compound & symmetry & case & method & VBM depth below vacuum [eV] \\
\hline
(111)-oriented Al$_{2}$GaN$_{3}$ surface & Cm & Al$_{3}$N$_{3}$ termination above Ga$_{2}$AlN$_{3}$, from the bulk band edges & r²SCAN & 6.1 \\